When Sr11EuBi12Cu12S36 (Pm, monoclinic) is calculated with r²SCANh, the ρ is 5.69 g/cm³ and the formation energy with respect to competing phases is 1 meV/atom.
We ran r²SCAN+U on Ni3O4 (Cmmm) (element: O) and found that its E_f(V_O) at the surface is 1.58 eV.
When a (0001)-oriented surface of Sc2Ta3Hg2C4 (P-3m1, trigonal) is calculated with r²SCAN, the r²SCAN adsorption energy of H is 0.26 eV, the ΔE_OH* (r2SCAN) is 0.05 eV and the r2SCAN adsorption energy of H relative to that of OH is 0.21 eV.
When GaGeTe (R-3m, rhombohedral) is calculated with an optimally tuned hybrid (PBE-based), the optimally tuned short-range exact-exchange fraction is 25.7 % and the Wannier spread Ω of the orbital used for tuning is 2.48 Å².
We ran HSE on Ag4V2O7 (C2/c, monoclinic) and found that its calculated bandgap is 2.6 eV.
We ran r²SCAN+rVV10 on RbPd2Te2 (I4/mmm) and found that its volume per atom is 26 Å³ per atom.
We ran r²SCAN+rVV10 on a (103)-oriented surface of BaMg2Bi2 (I4/mmm, tetragonal) and found that its ionization energy is 3.8 eV.
When a (10-2)-oriented surface of Ca17CuMo5ReO36 (P1, triclinic) is calculated with r²SCAN, the surface energy is 0.9 J m-2.
We ran HSE on InGaTe3 (Cc) and found that its volume per atom is 35 Å³ per atom.
When Cu2HgSiTe3S (Cm, monoclinic) is calculated with r²SCAN+rVV10, the elastic shear modulus is 24 GPa and the Young's modulus is 64 GPa.
We ran r²SCAN+rVV10 on Rb3ScBr6 (P2_1/c, monoclinic) and found that its elastic shear modulus is 8 GPa and its Young's modulus is 22 GPa.
We ran r²SCAN on CoPd2 (I4/mmm, tetragonal) and found that its largest local moment is 2.25 μB, its spontaneous magnetization is 0.77 T, its magnitude of the spin polarisation of the Fermi-level density of states is 61 % and its energy of the lowest non-ferromagnetic order relative to the ferromagnetic state is 51 meV per magnetic atom.
We ran vdW-DF-cx on Ti2Bi2N (R-3m, rhombohedral) and found that its ΔEf is -0.9 eV/atom.
We ran r²SCAN+rVV10 on a (11-23)-oriented surface of Ca2ThF6 (P6_3/mmc, hexagonal) (remark: may be polar) and found that its surface energy is 0.8 J m-2.
When La2SiO4Se (Pbcm, orthorhombic) is calculated with r²SCAN+rVV10, the elastic shear modulus is 51 GPa and the Young's modulus is 134 GPa.
We ran r²SCAN+rVV10 on Cs2C12Te3 (Pm) and found that its ΔEf is -0.2 eV/atom.